Co2Fe(10-10) (P-3m1, no. 164), 10.2-Å-thick slab / DFT-PBEsol / net spin moment: 2.1 Bohr magnetons per atom
SnSiGe2 (Pmc2_1, no. 26), Pb_Sn (site 1 of 2), 1 of 8 replaced / DFT (LDA) / theoretical gap between the highest occupied and lowest unoccupied levels: 0.000 eV
Zr3Ti3Au2 (Pmm2), neutral Zr-on-Au antisite (site 1 of 2), 32-atom cell / HISS / density of states within about 0.4 eV of the Fermi energy: 0.702 states/eV per atom
Al2ZnNi2(0001) (P-3m1, no. 164), 9.7-Å-thick slab / PET-OMat-S (machine-learned potential) / γ_surf: 1.6 J/m²
MnPtS4 (P2/m) / SCAN+rVV10 / atomic volume: 19 Å³/atom
Pt4S3Se5, In_Pt (site 3 of 4) in a sheet, 1 of 12 replaced / DFT-r2SCAN (remark: doubtful) / WF: 5.8 eV
CsHg2TlTe2Se2 (C2) / LAK / electron effective mass: 0.31 m_e
GeSb4STe6 (P-3m1, no. 164), Pb_Sb (next to 6 Te), 1 of 12 replaced / DFT (LDA) (remark: doubtful: it includes the strain energy of another functional's geometry) / substitution energy: -0.2 eV
PbFe2Sr3O9 (P-3m1, no. 164) / SevenNet-l3i5 (machine-learned potential) / atomic volume: 13 Å³/atom
SnCoLa5 (P4/mmm, no. 123), Au_Co, 1 of 4 replaced / vdW-DF-C09 (remark: doubtful: it includes the strain energy of another functional's geometry) / substitution energy: -1.1 eV
Sn4NiIr(101) (P4/mmm, no. 123), 10.9-Å-thick slab / DFT-HSE06 (remark: doubtful: it includes the strain energy of another functional's geometry) / γ_surf: 0.8 J/m²
GaNi9Sc2 (P4/mmm, no. 123), Cu_Ni (site 3 of 4), 1 of 36 replaced / DFT-r2SCAN / substitution energy: 0.2 eV
Cr6WMoTi4 (I4/mmm, no. 139) / MACE-MPA-0 (machine-learned potential) / atomic volume: 14 Å³/atom
FeMoTa2 (Fm-3m, no. 225) / DFT-PBEsol (remark: without LO-TO splitting) / highest optical phonon frequency at Γ: 263 1/cm
MnIrO4 (I4_1md, no. 109), neutral O_i, 24-atom supercell / DFT-r2SCAN / net spin magnetic moment per cell: 0.010 μ_B / maximum site-projected spin moment: 2.538 μ_B
4Hb-TaSe2 (P63/mmc), Au substituting for Ta (site 1 of 2), 6.25% Au / rVV10 (remark: doubtful: the cells may differ in a second way, such as a distortion that only some of them made, so their differences needn't come from the stated change) / density of states within about 0.4 eV of the Fermi energy: 0.577 states/eV per atom
TaTi2Sn2Se10 (C2/m), sheet, 2 layers / r²SCAN+D3(BJ)-ATM (remark: doubtful: the cells may differ in a second way, such as a distortion that only some of them made, so their differences needn't come from the stated change) / density of states within about 0.2 eV of the Fermi energy: 0.302 states/eV per atom
TaSrF7(010) (P2_1/m, no. 11), 3.6-Å-thick slab / PET-MAD-S 1.6+D3(BJ) (machine-learned potential) / γ_surf: 0.5 J/m²
WZr2Ge2(100) (P4/mbm, no. 127), 10.2-Å-thick slab / r²SCAN+SOC / density of states within about 0.2 eV of the Fermi energy: 0.679 states/eV per atom
Al3AgNi2(110) (P4/mmm, no. 123), 8.1-Å-thick slab / DFT (LDA) / WF: 4.6 eV
GaMg3(11-20) (P-6m2, no. 187), 9.5-Å-thick slab / DFT-PBEsol (remark: doubtful) / density of states within about 0.2 eV of the Fermi energy: 0.485 states/eV per atom
Ni4PdPt (F-43m, no. 216), neutral V_Ni, pure-element reservoirs, 24-atom supercell / DFT-HSE06 (remark: doubtful: it includes the strain energy of another functional's geometry) / formation enthalpy: -3.3 eV
RuBa2NaO6, (110) film, thickness ~12 Å, S replacing the outermost O atoms / DFT-HSE06 (remark: doubtful) / theoretical bandgap energy: 0.2 eV
BeAg2GeS4 (I-4) / BEEF-vdW / theoretical widest band gap in the vicinity of the Fermi level: 1.681 eV / theoretical gap between the highest occupied and lowest unoccupied levels: 1.681 eV